Crystal, Space group, Functional, Net magnetic moment [μB/atom]
Yb2In, No. 62, r2SCAN, 0.00
CsKNaSb, No. 160, BEEF-vdW, 0.00